In2GaAlSb4 (space group Cm) by DFT (PBEsol) (remark: without LO-TO splitting) -> highest zone-center phonon 301 cm-1
PbSi₃C₂Ge₂ (space group P3m1, trigonal) by r2SCAN+rVV10 (remark: doubtful: it includes the strain energy of another functional's geometry) -> formation energy 0.27 eV/atom
CrNi₄ (space group I4/m, tetragonal) by SevenNet-0 (machine-learned potential) -> elastic constant C44 105.9 GPa
Ge₃Sn₃N₈ (space group P-6, hexagonal) by r2SCAN meta-GGA -> electron effective mass 0.18 m_e